Computed values

## Hf3As2Se9 in P31m, #157
TASK results
excess of the minimum direct energy gap over E_g (DFT, TASK functional): 0.27 eV

## Se3S in P3121, #152
TASK results
excess of the minimum direct energy gap over E_g (DFT, TASK functional): 0.23 eV